Task: estimate the r²SCAN result for an O atom (bonded to 2 Ga and 1 Zn; 2.67 Å from the defect) at interstitial H (charge -1; as H on metal; nearest metals Ga at 1.8 Å, In at 2.0 Å, Ga at 2.9 Å, In at 2.9 Å and In at 3.0 Å) in InGaZnO4 in the amorphous phase (remark: not checked against measurements; a learned potential made the glass; usually not the lowest form at this charge; without the cell's charged background, about 0.2 eV higher per unit of positive charge; with the core hole its sign may differ).
Answer: initial-state O 1s binding energy relative to the average for oxygen in the defect-free film 0.07 eV and defect-induced initial-state shift in the O 1s binding energy of the same atom 0.03 eV

Task: estimate the r²SCAN result for an O atom (bonded to 3 In; 2.39 Å from the defect) at interstitial H (charge -1; as H on metal; nearest metals Ga at 1.7 Å, In at 2.1 Å, In at 2.4 Å, Zn at 2.8 Å and In at 3.0 Å) in amorphous In-Ga-Zn oxide (In:Ga:Zn = 1:2:1) (remark: not checked against measurements; a learned potential made the glass; usually not the lowest form at this charge; includes a lasting rearrangement of the glass; without the cell's charged background, about 0.2 eV higher per unit of positive charge; with the core hole its sign may differ).
Answer: initial-state O 1s binding energy relative to the average for oxygen in the defect-free film -0.50 eV and defect-induced initial-state shift in the O 1s binding energy of the same atom -0.36 eV